{"compound": "C12H14N2O10U", "space_group": "P-1", "method": "r2SCAN+rVV10", "electric field gradient Vzz at U [×10²¹ V/m²]": 98.1, "(Vxx − Vyy)/Vzz at the U site": 0.04}